Computed values

## anti-CdI2-type Ti2O
r2SCAN results
resistivity at 300 K of a square wire 8 nm wide in r2SCAN: 22.8 μΩ cm